DFT results

| Crystal | Space group | System | Theory | Remark | Result |
|---|---|---|---|---|---|
| electron-impact ion-pair formation from gas-phase Sb(OH)3 yielding Sb(OH)2⁺ and OH⁻ | - | - | B2GP-PLYP-D3(BJ)//ωB97X-D3(BJ) | not checked against measurements | thermochemical threshold energy at 0 K 9.44 eV |
| hydroxylated m-ZrO2(-111) slab with 4.5 bridge-bonded OH per nm² of surface | - | C atom (in C4H10O3P; bonded to 2 H and 2 C; one of 2 alike) of reacted BuPO3H2 (split into C4H10O3P (on Zr) and H (on O)), adsorbed at a surface density of 0.75 × 10¹⁴ per cm² | r2SCAN ΔSCF on r2SCAN+rVV10 geometries | not checked against measurements; other products may be lower | core-level C 1s binding-energy shift (relative to C bonded to 2 H and 2 C in gaseous BuPO3H2, 1.52 and 1.52 Å from its heavy neighbours) -0.78 eV; initial-state part of the C 1s shift (relative to C bonded to 2 H and 2 C in gaseous BuPO3H2, 1.52 and 1.52 Å from its heavy neighbours) 0.05 eV; final-state (screening) part of the C 1s shift (relative to C bonded to 2 H and 2 C in gaseous BuPO3H2, 1.52 and 1.52 Å from its heavy neighbours) -0.83 eV |
| corundum (aluminium oxide) | - | H-Cl pair (H_i–Cl_O), charge +2, C1 symmetry, local vibrational mode: the 3rd highest of 3, a bend or wag of H across its bond to O | RPBE at r2SCAN's lattice | - | harmonic wavenumber 964 cm-1 |
| tin in place of an copper atom in amorphous Cu50Ta50 | - | avg. over sites | r2SCAN meta-GGA | not checked against measurements; a learned potential made the glass; only 2 sites gave a value | substitution energy (against bulk Sn and bulk Cu) 0.19 eV |
| monoclinic HfO2 | P21/c | vacancy of Hf next to a vacancy of O, charge -1, spin 1/2, on the O site with 3 Hf at a mean 2.08 Å, about C1 symmetry, nucleus: O with 4 Hf at 2.14 to 2.26 Å, 2.74 Å from the atom with the most spin | r2SCAN on HSE06 geometries | this charge is never the stable one | quadrupole coupling eQVzz/h of ¹⁷O -0.79 MHz; net spin on the atom (in its Voronoi cell) 0.020 electrons |
| 4H-carborundum | - | Sb substitutional on C (Sb_C), 4H, C(h) site, neutral charge state, 1 unpaired electron, directionally averaged | PBEsol (partly with r2SCAN force constants) + T-matrix and Boltzmann transport | the same calculation in r2SCAN missed its lab check; leaves out scattering by the defect's spin or reorientation; rough, as it's largely extrapolated to long waves; from a small supercell, whose images affect the defect strongly; sensitive to a small gap between the defect's levels | lattice thermal conductivity at 300 K (1e21 defects/cm³) 37.2 W/(m K) |
| amorphous InGaZnO4 with 6.9 OH groups/nm² | - | C atom (in C2H7InNO; bonded to 3 H and N; one of 2 alike) of the adsorbed product of the step O-In(NMe2)2* + H2O → O-In(NMe2)(OH)* + HNMe2 (earlier: In(NMe2)3 monomer binds at O-H and loses NMe2 as HNMe2), adsorbed at a surface density of 0.86 × 10¹⁴ per cm² | HSE06 ΔSCF on r2SCAN+rVV10 geometries | its lab check passed, but had no case like this; one small patch, and a learned potential made the glass; the surface is metastable, as it has a lower form; the product may have lower forms | core-level C 1s binding energy (from the vacuum level of the adsorbate-free surface, calibrated to one measured line) 290.83 eV |
| isolated Ru adatom on 1 ML pseudomorphic Pt/Ru(0001) | - | - | RPBE | the same calculation in r2SCAN+rVV10 missed its lab check on metal adatoms; the added element's arrangement is assumed | adsorption energy from the free atom (negative if bound) -3.127 eV |